rearranged model of NH2- and NH-bearing amorphous Si3N4 with Br replacing NH2 at an areal density of 2.6 nm⁻², cell area 1.16 nm² / rev-vdW-DF2//r2SCAN+rVV10 (remark: one patch of a glass that a learned potential made) / shift of the vacuum level from the unmodified surface (against the potential deep in the slab): 0.89 eV
silicon (110), monolayer hydrogen-terminated (one H per top Si atom), after 0.8 H per nm² are replaced by bromine, cell area 1.25 nm² / r2SCAN+rVV10 (remark: this method missed its lab check on level shifts) / shift of the vacuum level from the unmodified surface (against the potential deep in the slab): 0.17 eV
initially clean α-Al2O3(0001) surface after adsorption of 0.7 HCl molecules per nm², cell area 1.37 nm² / RPBE//r2SCAN+rVV10 / shift of the vacuum level from the unmodified surface (against the potential deep in the slab): 0.66 eV
initially clean bixbyite Y2O3(111) after adsorption of 6.2 HCl/nm², cell area 1.94 nm² / rev-vdW-DF2//r2SCAN+rVV10 (remark: a rebuilt layer, which a real surface needn't reach) / shift of the vacuum level from the unmodified surface (against the potential deep in the slab): 0.89 eV